Q: What does rev-vdW-DF2 give for the reaction Ru(C2H5)Cp(CO)2* → RuCp(CO)2* + C2H5* on Ru(0001) precovered with 7.5 NH per nm² (1.59 nm² cell)?
A: The Ru–C distance in the transition state, breaking bond is 2.70 Å, the imaginary frequency of the transition state (magnitude, rigid slab) is 268 1/cm, the net charge on the adsorbate at the saddle point (Bader partitioning) is -0.99 e and the zero-point energy correction to the forward activation energy is -0.05 eV.